Formula, Case, Functional, Remark, Adsorption energy (negative if bound) [eV]
Si(OEt)4 adsorbed on α-quartz SiO2(0001) with 9.7 geminal silanols per nm², "molecular adsorbate, areal density 0.70 nm⁻²", ωB97M-V//r2SCAN+rVV10, the same calculation in r2SCAN+rVV10 missed its lab check, -0.88